According to PBEsol (partly with r2SCAN force constants) + T-matrix, magnesium incorporated on the indium sublattice in indium gallium zinc oxide (R3m) (ordered model, charge +1) (remark: not checked against measurements; the defect's scattering is probably a little low; a charged defect's resonance can depend on the cell's size; the real, disordered material conducts heat much less well) has a first (lowest) phonon-scattering resonance frequency, from phase shifts, whether sharp or broad of 2.3 THz. According to HSE06 (partly with r2SCAN force constants) + T-matrix, bromine on a lattice site in silicon (charge +2, 1 unpaired electron) (remark: not checked against measurements; leaves out scattering by the defect's spin or reorientation; from a small supercell, whose images affect the defect strongly; rough, as an atom is too loosely held to be harmonic) has a first (lowest) phonon-scattering resonance frequency, from phase shifts, whether sharp or broad of 1.8 THz. At the r2SCAN + T-matrix level, indium incorporated on the carbon sublattice in 4H-silicon carbide (P6₃mc) (4H polytype, hexagonal (h) C site, charge -1) (remark: not checked against measurements; the defect's scattering is probably a little low; a charged defect's resonance can depend on the cell's size) shows a first (lowest) phonon-scattering resonance frequency, from phase shifts, whether sharp or broad of 3.8 THz.